DFT results

With transition-state theory on HSE06-D3(BJ)//r2SCAN+rVV10, we obtain for the reaction B-O-H* + Sn(NMe2)4 → B-O-Sn(NMe2)3* + HNMe2 (next cycle's ligand exchange; following O-H* + BCl3 → O-BCl2* + HCl and then O-BCl2* + H2O → O-BCl(OH)* + HCl and then O-BCl(OH)* + H2O → O-B(OH)2* + HCl; the grafted B is bonded to one O of the surface) on α-cristobalite SiO2(101) with 4.9 single silanols per nm² (1.63 nm² cell) (remark: r2SCAN+rVV10 missed its lab check on barriers; a lower path may exist; the products lie above the transition state) a log10(k/s⁻¹) from the adsorbed state at 100 °C of 7.6, a log10(k/s⁻¹) from the adsorbed state at 200 °C of 8.5, a log10(k/s⁻¹) from the adsorbed state at 300 °C of 9.2 and a log10(k/s⁻¹) from the adsorbed state at 400 °C of 9.6.

Calculations on the reaction N-H* + AlH3(NEtMe2) → N-AlH2(NEtMe2)* + H2 (first ligand exchange) on (0001) face of β-Si3N4 bearing 6.0 NH2 and 6.0 NH per 100 Å² (1.50 nm² cell) with transition-state theory on r2SCAN+rVV10 (remark: this method missed its lab check on barriers) yield a log10(k/s⁻¹) from the adsorbed state at 100 °C of 0.2, a log10(k/s⁻¹) from the adsorbed state at 200 °C of 2.9, a log10(k/s⁻¹) from the adsorbed state at 300 °C of 4.7 and a log10(k/s⁻¹) from the adsorbed state at 400 °C of 5.9.